Computed values

* sinoite (disilicon dinitride oxide), Cr_Si center, charge 0, spin 1, about C1 symmetry, nucleus: Cr with 1 O at 1.73 Å and 3 N at 1.82 to 1.84 Å, part of the defect and with the most spin: hybrid DFT (HSE06) (remark: transition-metal guests' couplings missed their lab check; the orbital term is left out, and may be large) ⁵³Cr isotropic HFCC a_iso 21.0 MHz, b(⁵³Cr) (hyperfine convention A∥ = a_iso + 2b) 6.60 MHz